Task: estimate the PBE+D3(BJ) result for GeSe4Sn (P-3m1) (under +4.5% shear between [0001] and [1-100]) (remark: doubtful).
Answer: minimum first-shell distance around Se 2.583 angstrom

Q: What does PBE+D3(BJ) give for PtS2Se2Zr (C2/m)?
A: The minimum first-shell distance around Se is 2.557 angstrom and the distance from selenium to the furthest atom in its first coordination sphere is 2.686 angstrom.

Q: What does PBEsol give for HfSe4V (Pc)?
A: The minimum first-shell distance around Se is 2.367 angstrom and the distance from selenium to the furthest atom in its first coordination sphere is 2.855 angstrom.

Q: What does PBE give for Ge2Se3Sn (Cm)?
A: The minimum first-shell distance around Se is 2.621 angstrom and the distance from selenium to the furthest atom in its first coordination sphere is 3.218 angstrom.

Q: What does r2SCAN give for CdPb3Se4 (C2/m)?
A: The minimum first-shell distance around Se is 2.897 angstrom and the distance from selenium to the furthest atom in its first coordination sphere is 3.184 angstrom.

Q: What does PBE+D3(BJ) give for Hf2Se4Te2Zr (C2/m)?
A: The minimum first-shell distance around Se is 2.659 angstrom and the distance from selenium to the furthest atom in its first coordination sphere is 2.692 angstrom.

Q: What does PBEsol give for Pd2Se3Te (P21)?
A: The minimum first-shell distance around Se is 2.542 angstrom and the distance from selenium to the furthest atom in its first coordination sphere is 2.655 angstrom.